1. aminated monoclinic HfO2(001), with 3.8 bridging NH2 and 3.8 bridging OH per nm², band of the rock of NH2 bonded to two Hf (4 modes per cell), 1.1 nm² cell: r²SCAN+rVV10 (remark: not checked against measurements) infrared intensity (per cell, field normal to the surface) 0.9 km/mol
2. β-Si3N4(0001) surface terminated with 6.0 NH2 and 6.0 NH per nm², band of the rock of NH2 bonded to two Si (one mode per cell) at the reacting site before the step N-MoF5* + NH3 → N-MoF4(NH2)* + HF (earlier: MoF6 binds at N-H and loses F as HF; one surface proton had also moved), in-plane cell area of 1.5 nm²: r²SCAN+rVV10 (remark: not checked against measurements; less sure, as it couples to atoms that were held) infrared intensity (per cell, field normal to the surface) 1.7 km/mol
3. 2×1-reconstructed (100) face of silicon with each row consisting of identically oriented OH–Si–Si–H dimers, band of the antisymmetric C-H stretch of CH3 bonded to C (6 modes per cell) at the reacting site after the step O-H* + Hf(NEtMe)4 → O-Hf(NEtMe)3* + HNEtMe, in-plane cell area of 1.2 nm²: PBEsol (remark: not checked against measurements; the product may have lower forms; rough, from few k-points) infrared intensity (per cell, summed over both in-plane directions) 100 km/mol
4. amorphous SiO2 slab bearing 4.1 OH per square nanometer of surface, band of the torsion of OH bonded to Si (mixed with the motion of the slab's own bonds; one mode per cell) at the reacting site after the step O-H* + SiMe3Cl → O-SiMe3* + HCl, in-plane cell area of 1.5 nm²: r²SCAN+rVV10 (remark: not checked against measurements; one small patch, and a learned potential made the glass; the product may have lower forms; less sure, as it couples to atoms that were held) infrared intensity (per cell, field normal to the surface) 0.0 km/mol
5. Ge(100)-(2×1), with one OH and one H on each dimer, and every OH on the same side of the row, band of the Ge-H stretch of GeH bonded to three Ge (3 modes per cell) at the reacting site before the step O-H* + HfCl4 → O-HfCl3* + HCl, 1.3 nm² cell: PBEsol (remark: not checked against measurements) infrared intensity (per cell, field normal to the surface) 51 km/mol
6. clean AlAs(110), band of the antisymmetric deformation of CH3 bonded to C (6 modes per cell) at the reacting site after the step AsH2C(CH3)3(g) → AsHC(CH3)3* + H* (at two bonded surface atoms (bare Al and bare As)), in-plane cell area of 1.4 nm²: PBEsol (remark: not checked against measurements; the product may have lower forms) infrared intensity (per cell, field normal to the surface) 5.5 km/mol
7. hydroxylated MgO(111), with 13.1 bridging OH per nm², band of the antisymmetric C-H stretch of CH3 bonded to Si (6 modes per cell) at the reacting site after the step O-H* + SiMe3(NMe2) → O-SiMe3* + HNMe2, in-plane cell area of 0.9 nm²: rev-vdW-DF2 (remark: not checked against measurements; the product may have lower forms) infrared intensity (per cell, field normal to the surface) 38 km/mol
8. hydroxylated α-Al2O3(0001) surface with 15.3 bridging OH groups per nm², band of the O-H stretch of OH bonded to two Al (the higher in wavenumber of 2 such; one mode per cell) at the reacting site before the step O-H* + SiH3(NSi2H6) → O-SiH3* + disilazane, in-plane cell area of 1.4 nm²: PBEsol (remark: not checked against measurements) infrared intensity (per cell, field normal to the surface) 12 km/mol